## HgPtCs2H6 [P-3m1, trigonal]
r²SCAN results
average Cs Bader charge: 0.83 e
average Pt Bader charge: 0.12 e
average Hg Bader charge: -0.04 e
average H Bader charge: -0.29 e

## AlNiZr [Pnma, orthorhombic]
r²SCAN results
resistivity × MFP, worst axis: 24.2 ×10⁻¹⁶ Ω m²

## Pt5Ir [Cmmm, orthorhombic]
r²SCAN results
average Ir Bader charge: 0.17 e
average Pt Bader charge: -0.03 e

## La6GeP2S3 [C2/m, monoclinic]
r²SCAN+rVV10 results
C46: -10.0 GPa

## Zn4Au2Cu5 [C2/m, monoclinic]
r²SCAN results
C11: 192 GPa
C12: 130 GPa
C13: 97.0 GPa
C22: 157 GPa
C23: 131 GPa
C33: 196 GPa

## Sc6Fe2Ag [Immm]
r²SCAN results
plasma frequency: 1.74 eV
RMS Fermi velocity: 1.51 ×10⁵ m/s
ρλ: 27.6 ×10⁻¹⁶ Ω m²
lowest plasma frequency ωp: 1.62 eV
maximum plasma energy ħω_p: 1.94 eV
resistivity scaling figure of merit ρλ for the best axis: 20.6 ×10⁻¹⁶ Ω m²

## Au4InP10 [R3m]
r²SCAN results
N(EF) including spin-orbit coupling: 0.28 per eV per atom

## Pb2LiRbCl6 [R3, rhombohedral]
r²SCAN+rVV10 results
electric field gradient Vzz at Rb: 3.42 ×10²¹ V/m²
Rb quadrupolar asymmetry parameter ηQ: 0.00
magnitude of the Rb quadrupole coupling constant: 11.0 MHz
highest nuclear quadrupole resonance frequency of rubidium: 5.52 MHz
electric field gradient Vzz at Li: 0.00 ×10²¹ V/m²